Calculated properties

[MACE-MPA-0 (machine-learned potential)] Ti5VPd3 (Fmm2): ΔHf = -0.4 eV per atom
[PET-OMat-S (machine-learned potential)] GaCuMn (P-62m, #189) (remark: without LO-TO splitting): top zone-centre optical mode = 231 cm⁻¹
[HSE03] Sc3Mg5 (Cmmm, #65): density of states within about 0.4 eV of the Fermi energy = 0.689 states/eV per atom
[r2SCAN meta-GGA] Pb6Se5Te (C2/m, #12), (0 1 0) face, 13.1 Å thick: electron affinity (EA) = 3.5 eV
[AM05] SnFeLaSrO6 (Pc, #7), substitutional manganese on the iron site, sublattice concentration 1/4 (remark: not the ground state; doubtful: the moment doesn't fit the electron count, so bands are partly filled on this k-mesh): total magnetization of the cell = 18.64 μB, maximum local spin moment = 3.873 μB
[r2SCAN meta-GGA] Ni6CoFe3 (P21/m, #11): net magnetization = 1.5 μB per atom
[r²SCAN+rVV10] SnMo3S6Se2 (P3m1, #156), neutral sulfur vacancy (site 6 of 6), supercell of 36 atoms: mean outward relaxation of the nearest neighbours around the defect = 0.057 angstrom, maximum change in position of a host atom = 0.157 angstrom
[DFT (PBEsol)] Hf2PbSrO6 (Cm, #8): V/N = 15 Å3/atom
[DFT (PBEsol)] IrTi2 (I4/mmm, #139): elastic stiffness c13 = 145.8 GPa, elastic stiffness c33 = 276.1 GPa, elastic stiffness c44 = 129.9 GPa, Poisson's ratio (Voigt–Reuss–Hill average) = 0.275, polycrystalline longitudinal elastic wave velocity vl = 5.604 km/s, transverse wave speed cT in a polycrystalline solid = 3.124 km/s
[HSE06 hybrid DFT] CoRhP (P4/nmm, #129), (1 0 0) face, 19.2 Å thick: computed band gap = 0.0 eV
[HSEsol] CuCa2SrBa (P2/m, #10), substitutional potassium on the barium site, sublattice concentration 1/6: density of states within about 0.4 eV of the Fermi energy = 0.814 states/eV per atom
[r2SCAN meta-GGA] Ir5RhAl6 (Cmmm), (010) surface, 12.7 Å film: mean nearest-neighbour distance = 2.536 angstrom, z_max − z_min of the slab's atomic positions = 10.82 angstrom, shortest interatomic distance d_min = 2.477 angstrom
[MACE-MPA-0 (machine-learned potential)] Pd5Si (Cmcm), Al substituting for Si, 1 in 6: ΔE_sub = -0.3 eV
[WC] PdTiP, slab cut parallel to the (001) plane, slab thickness of about 11 Å, indexed in the ordered cell, Ti atoms nearest the surface replaced with Hf: density of states within about 0.2 eV of the Fermi energy = 0.701 states/eV per atom
[sX-LDA] TlHF2, (100) film, about 9 Å thick (on the ordered crystal's own axes), with Cl for the outermost F: computed band gap = 3.2 eV
[PET-OMat-S (machine-learned potential)] Ru6Co6Cu3Ni (Fmm2): ΔHf = 0.2 eV per atom
[rev-vdW-DF2] In2TeSe (P-6m2, #187), substitutional arsenic on the tellurium site, 25% As doping (remark: doubtful): total magnetization of the cell = 0.099 μB, maximum local spin moment = 0.042 μB
[SevenNet-0 (machine-learned potential)] OsFeP2 (Pmc21) (remark: doubtful: it relaxed to a cell whose proportions differ from the given one's by over 8%): VRH shear modulus G = 60.41 GPa, VRH-averaged elastic modulus E = 165.8 GPa, highest phonon frequency at q = 0 for the cell used in the calculation = 378.1 cm⁻¹, Poisson's ratio (Voigt–Reuss–Hill average) = 0.373, polycrystalline longitudinal elastic wave velocity vl = 5.397 km/s, transverse wave speed cT in a polycrystalline solid = 2.432 km/s
[r2SCAN meta-GGA] WTiO3 (C2/m, #12), (1 0 0) face, 10.4 Å thick: surface formation energy = 1.3 J/m²
[r2SCAN meta-GGA] PtNb6Ge (Pm-3, #200): unit-cell edge length a = 5.161 angstrom
[vdW-DF-C09] Co5Fe (P4/mmm, #123), (1 1 0) face, 6.9 Å thick (remark: doubtful: it includes the strain energy of another functional's geometry): surface formation energy = 3.4 J/m²
[PET-OMAD-S (machine-learned potential)] La6NSe3S2 (C2/m), neutral La vacancy (site 1 of 2), 36-atom cell, from the pure elements: defect formation enthalpy ΔHf = 1.7 eV
[HSE06 hybrid DFT] CdSr2Sb2 (Cmc21, #36), (1 0 0) face, 9.5 Å thick: valence band maximum below the vacuum level = 4.1 eV
[WC] Pd6PtMo2 (C2/m, #12), (0 0 1) face, 11.6 Å thick (remark: doubtful: it includes the strain energy of another functional's geometry): surface formation energy = 2.7 J/m²